Computed values

Crystal; Theory; Remark; Specific mass [g/cm^3]
a-B16Fe68Nb16; r2SCAN meta-GGA; a learned potential made the glass; 7.66